{"compound": "La3V2N6", "space_group": "I4/mmm", "method": "DFT (PBE)", "modulus of elasticity in shear [GPa]": 82.6, "modulus of elasticity [GPa]": 210}
{"compound": "monoclinic F14Li2OTi2W", "space_group": "C2", "method": "r2SCAN+rVV10", "modulus of elasticity in shear [GPa]": 27, "modulus of elasticity [GPa]": 59}
{"compound": "zuktamrurite (FeP2)", "method": "DFT (r2SCAN)", "modulus of elasticity in shear [GPa]": 169.8, "modulus of elasticity [GPa]": 392}
{"compound": "orthorhombic ordered W0.5Mo0.5Pt", "space_group": "Pmm2", "method": "DFT (r2SCAN)", "modulus of elasticity in shear [GPa]": 155.2, "modulus of elasticity [GPa]": 399}